Computed values

* PMe3 adsorbed on bare Cu(111), coverage 1.14 per nm², intact: r2SCAN+rVV10 shortest bond from adsorbate P to surface Cu 2.23 Å, largest change in P–C bond distance upon adsorption -0.017 Å